First-principles data

Crystal, Case, Method, Remark, Activation energy of the vacancy hop relative to Cu's own (barrier difference less binding) [eV]
Ge on Cu's site in amorphous Cu50Ta50, mean over sites, DFT-r2SCAN, this method missed its lab check; a learned potential made the glass; only 1 site gave a value; sites were chosen for an easy hop of the host's atom, 0.26